Calculations on a neutral Mg atom interacting with a neutral Sb atom in vacuum (lowest state found, E_int/V_nn, with V_nn the nuclear repulsion energy) with scalar-relativistic r2SCAN (remark: not checked against measurements) yield a φ(r = 1.2 Å) of 0.00631, a φ(r = 1.3 Å) of 0.00472, a φ(r = 1.4 Å) of 0.00358, a φ(r = 1.5 Å) of 0.00274, a φ(r = 1.6 Å) of 0.00206 and a φ(r = 1.8 Å) of 0.00107.

Calculations on a neutral Be atom interacting with a neutral Te atom in vacuum (lowest state found, E_int/V_nn, with V_nn the nuclear repulsion energy) with scalar-relativistic r2SCAN (remark: not checked against measurements) yield a φ(r = 0.125 Å) of 0.396, a φ(r = 0.15 Å) of 0.347, a φ(r = 0.2 Å) of 0.274, a φ(r = 0.25 Å) of 0.216, a φ(r = 0.3 Å) of 0.171 and a φ(r = 0.35 Å) of 0.138.